At the LDA level, orthorhombic Hf1 S2 Sn1 Te2 [Imma] shows a DOS within ~0.4 eV of EF of 0.314 states/eV per atom.